| compound | symmetry | theory | remark | formation energy [eV/atom] | observed |
|---|---|---|---|---|---|
| PtIrSi | F-43m | SevenNet-l3i5 (machine-learned potential) | - | -0.64 | - |
| BP | Fm-3m | PBEsol | - | 0.55 | BP (cubic, F-43m): formation enthalpy = -27.6 kcal/mol (298 K) |
| SnSi2Ge3 | P3m1 | r2SCAN | doubtful: it includes the strain energy of another functional's geometry | 0.08 | - |
| InNaO | P4/mmm | PBE | doubtful: it includes the strain energy of another functional's geometry | -0.89 | - |
| MnWSb2 | P-3m1 | PBE | - | 0.39 | - |
| La2BiAlO6 | P-6m2 | revPBE | doubtful: it includes the strain energy of another functional's geometry | -2.53 | - |
| ZrTiGe2Si2 | F222 | PET-OMat-S (machine-learned potential) | - | -0.47 | - |
| Y2Sc3InN6 | C2/m | LDA | - | -1.88 | - |
| LaAgOSe | P3m1 | MACE-MPA-0 (machine-learned potential) | doubtful | -1.74 | - |
| Cr4MnB2As | I4/mcm | PBE | - | -0.30 | - |
| SnSiO4 | Cmmm | PBEsol | - | -2.17 | - |
| MgCdO2 | P4/mmm | RPBE | doubtful: it includes the strain energy of another functional's geometry | -1.56 | - |